DFT results

compound & space group & system & functional & shortest Pd–O distance around Pd (×3) [angstrom] & harmonic palladium–oxygen stretch constant for the 3 closest oxygen atoms [eV/Å²] & distance between Pd and its 4th closest O neighbour [angstrom] & spring constant along the line from palladium to the 4th closest oxygen atom [eV/Å²] \\
\hline
wurtzite ZnO & P63mc & Pd on Zn's site, charge +1, 3 unpaired electrons & r²SCAN & 2.06 & 7.4 & 2.08 & 6.8 \\